Simulation summary

At the r2SCAN on HSE06 geometries level, an Au_Al center in α-Al2O3 [R-3c] (charge +1, spin 1/2, about C1 symmetry, nucleus: Al with 6 O at 1.82 to 2.02 Å, 2.86 Å from the atom with the most spin) (remark: the isotropic part lacks core polarization) shows an isotropic ²⁷Al hyperfine coupling a of -6.70 MHz and an axial ²⁷Al hyperfine coupling b (A∥ = a + 2b) of 0.45 MHz.